DFT results

[r2SCAN+U] cubic EuO in Fm-3m, cubic: avg. spin mag. moment per Eu (own + induced) = 7 Bohr magnetons
[DFT (r2SCAN)] Li4NiRuO6 in C2: avg. spin mag. moment per Ni (own + induced) = 1.03 Bohr magnetons, avg. spin mag. moment per Ru (own + induced) = 2.82 Bohr magnetons
[r2SCAN+U] monoclinic Ge₂VO₆ in C2/c, monoclinic: avg. spin mag. moment per V (own + induced) = 1 Bohr magnetons
[r2SCAN+U] RbMnCl2F in P4/mmm: avg. spin mag. moment per Mn (own + induced) = 5 Bohr magnetons
[r2SCAN+U] monoclinic Tl₂FeP₂O₆ in C2/m, monoclinic: avg. spin mag. moment per Fe (own + induced) = 4 Bohr magnetons
[DFT (r2SCAN)] tetragonal NiCu in I4₁/amd, tetragonal: avg. spin mag. moment per Ni (own + induced) = 0.50 Bohr magnetons
[DFT (r2SCAN)] tetragonal BaMoO₃ in P4/mmm, tetragonal: avg. spin mag. moment per Mo (own + induced) = 1.54 Bohr magnetons
[DFT (r2SCAN)] tetragonal NiIr₂O₆ in P4₂/mnm, tetragonal: avg. spin mag. moment per Ni (own + induced) = 1.69 Bohr magnetons
[r2SCAN+U] monoclinic CsCrUO₆ in P2₁/c, monoclinic: avg. spin mag. moment per Cr (own + induced) = 1 Bohr magnetons
[r2SCAN+U+rVV10] monoclinic TlCoVCl₆ in C2, monoclinic: avg. spin mag. moment per Co (own + induced) = 3 Bohr magnetons, avg. spin mag. moment per V (own + induced) = 2 Bohr magnetons
[DFT (r2SCAN)] monoclinic Rb₃MnO₃ in P2₁/c, monoclinic: avg. spin mag. moment per Mn (own + induced) = 3.94 Bohr magnetons
[DFT (r2SCAN)] triclinic Na₃LiRuO₅ in P-1, triclinic: avg. spin mag. moment per Ru (own + induced) = 2 Bohr magnetons
[r2SCAN+rVV10] monoclinic Na₂CdIrCl₈ in P2/m, monoclinic: avg. spin mag. moment per Ir (own + induced) = 1 Bohr magnetons
[DFT (r2SCAN)] tetragonal HfFe₂Al₅ in I4/mmm, tetragonal: avg. spin mag. moment per Fe (own + induced) = 2.26 Bohr magnetons
[DFT (r2SCAN)] monoclinic CaCuO₂ in P2₁/m, monoclinic: avg. spin mag. moment per Cu (own + induced) = 0.75 Bohr magnetons
[DFT (r2SCAN)] orthorhombic BaCoOS in Cmcm, orthorhombic: avg. spin mag. moment per Co (own + induced) = 3 Bohr magnetons